With PBEsol ΔSCF on r2SCAN geometries, we obtain for a pair made of oxygen-site sulfur and oxygen-site nitrogen (SO–NO) in quartz (SiO2) [P3_221] (charge -1, atom: N with 2 Si at 1.61 to 1.63 Å, part of the defect) (remark: such values missed their lab check) a N 1s core-level binding energy shift relative to substitutional N on the O site in charge state -1 of 0.18 eV.